the gas-phase ion-pair formation e⁻ + Zr(NMe2)2(OH)2 → Zr(NMe2)(OH)2⁺ + NMe2⁻ + e⁻ was studied in r2SCAN-D4//ωB97X-D3(BJ) (remark: not checked against measurements), where its thermodynamic threshold energy at 0 K equals 8.90 eV.

the gas-phase dissociative electron attachment e⁻ + ReH2 → ReH + H⁻ was studied in ωB97M-V//ωB97X-D3(BJ) (remark: not checked against measurements; a ground state's spin is unsure), where its thermodynamic threshold energy at 0 K equals 1.72 eV.

the gas-phase dissociative electron attachment e⁻ + BMeBr → BMe + Br⁻ was studied in B2GP-PLYP-D3(BJ)//ωB97X-D3(BJ) (remark: not checked against measurements), where its thermodynamic threshold energy at 0 K equals 0.11 eV.

Within CCSD(T)//ωB97X-D3(BJ), the Mn(CO)2 + I⁺ + 2e⁻ channel in the electron ionization of gas-phase MnI(CO)2 (remark: not checked against measurements; includes a large, rough spin-orbit shift; spin-contaminated) is found to have a thermodynamic threshold energy at 0 K of 13.30 eV.

the gas-phase ion-pair formation e⁻ + Ta(O)Me → TaMe⁺ + O⁻ + e⁻ was studied in PBE0-D3(BJ)//ωB97X-D3(BJ) (remark: not checked against measurements), where its thermodynamic threshold energy at 0 K equals 13.30 eV.

dissociative electron ionisation of isolated BH(PH$_3$) (products: BH, PH$_3$⁺, 2 e⁻) was studied in B2GP-PLYP-D3(BJ)//ωB97X-D3(BJ) (remark: not checked against measurements), where its thermodynamic threshold energy at 0 K equals 10.60 eV.

the gas-phase dissociative ionization e⁻ + InMe3(NCMe) → InMe2(NCMe)⁺ + CH3 + 2 e⁻ (NCMe: acetonitrile) was studied in B2GP-PLYP-D3(BJ)//ωB97X-D3(BJ) (remark: not checked against measurements), where its thermodynamic threshold energy at 0 K equals 7.50 eV.

the gas-phase dissociative electron attachment e⁻ + SeOCl2 → SeOCl⁻ + Cl was studied in CCSD(T)//ωB97X-D3(BJ) (remark: not checked against measurements; a ground state's spin is unsure), where its thermodynamic threshold energy at 0 K equals 0.09 eV.